Calculations on the (1 0 0) face of monoclinic Co3NiCu2 (space group C2/m) (d_slab = 4.1 Å) with DFT-PBE yield a net magnetic moment of 1.04 μB per atom.
Calculations on the (0 1 0) face of KNO3 phase IV (space group Pnma) (d_slab = 7.9 Å) with MACE-MPA-0 (machine-learned potential) yield a surface energy of 0.32 J/m².
With DFT-PBEsol, we obtain for a neutral magnesium antisite on the indium site in monoclinic MgIn2 (space group C2/m) (27-atom supercell, In-rich conditions) a formation energy of 0.17 eV.
With DFT-PBEsol, we obtain for the (0 1 0) face of monoclinic ordered Hf0.5Ti0.5Ge (space group P21/m) (d_slab = 9.5 Å) a mean distance to the nearest neighbour of 2.575 Å, a distance between the film's outermost nuclei of 7.912 Å and a shortest distance between two atoms of 2.514 Å.
Calculations on the (11-20) face of rhombohedral NaYbS2 (space group R-3m) (d_slab = 5.9 Å) with DFT-PBE (remark: 4f levels left out) yield an ionization potential of 4.60 eV.
Calculations on the (11-20) face of trigonal HfNbAlC (space group P-3m1) (d_slab = 8.0 Å) with DFT-PBE yield a surface energy of 2.40 J/m².
Calculations on the (010) surface of FeSbS (space group P21/c) (5.8 Å film) with DFT-PBEsol (remark: doubtful) yield a surface energy of 1.18 J/m².
With PET-MAD-S 1.6 (machine-learned potential), we obtain for orthorhombic PtCuAl4 (space group Cmme) a volume of 15.5 Å³ per atom.